First-principles data

silanol-terminated SiO2(101) in the α-cristobalite structure, αOH = 4.9 OH/nm² (single silanols only), reaction O-H* + SiMe3(OMe) + NH3 → O-SiMe3* + MeOH + NH3 (first ligand exchange), surface cell area 1.63 nm²; r2SCAN+rVV10 (remark: the saddle covers only a later part of the step); transition-state interatomic distance of the H–N bond made in the reaction: 1.02 angstrom; transition-state interatomic distance of the H–O bond made in the reaction: 1.13 angstrom; transition-state interatomic distance of the Si–O bond made in the reaction: 1.82 angstrom; TS bond length of the N–H bond that is cleaved: 1.38 angstrom; TS bond length of the O–H bond that is cleaved: 3.05 angstrom; TS bond length of the Si–O bond that is cleaved: 1.87 angstrom
hydroxylated m-HfO2(001) with 7.6 bridging OH groups per nm², reaction O-H* + O-Hf(NEtMe)3* → (O)2Hf(NEtMe)2* + HNEtMe (later ligand exchange; following O-H* + Hf(NEtMe)4 → O-Hf(NEtMe)3* + HNEtMe; the grafted Hf is bonded to two O and one OH of the surface), surface cell area 1.06 nm²; r2SCAN+rVV10; transition-state interatomic distance of the H–N bond made in the reaction: 1.53 angstrom; TS bond length of the O–H bond that is cleaved: 1.08 angstrom; TS bond length of the Hf–N bond that is cleaved: 2.18 angstrom; lower bound on ν‡ (imaginary mode, absolute value): 420 cm^-1
β-Si3N4(0001) bearing 6.0 NH2 groups and 6.0 NH groups per nm², reaction N-Hf(NEtMe)3* + N2H4 → N-Hf(NEtMe)2(NHNH2)* + HNEtMe (co-reactant's ligand exchange; following N-H* + Hf(NEtMe)4 → N-Hf(NEtMe)3* + HNEtMe; the grafted Hf is bonded to one NH and one NH2 of the surface), surface cell area 1.50 nm²; r2SCAN+rVV10; transition-state interatomic distance of the H–N bond made in the reaction: 1.30 angstrom; transition-state interatomic distance of the Hf–N bond made in the reaction: 2.37 angstrom; TS bond length of the N–H bond that is cleaved: 1.30 angstrom; TS bond length of the Hf–N bond that is cleaved: 2.28 angstrom; lower bound on ν‡ (imaginary mode, absolute value): 1158 cm^-1
bare TiN(100), reaction SiH3(nBu) → C4H11Si* + H* (by C-H scission, with the H going to the surface's N; SiH3(nBu) = butylsilane), 1.16 nm² cell; r2SCAN+rVV10; dTS(H–N) of the bond formed in the reaction: 1.30 angstrom; dTS(C–H) of the bond cleaved in the reaction: 1.56 angstrom; lower limit on the imaginary-mode wavenumber at the TS: 1394 cm^-1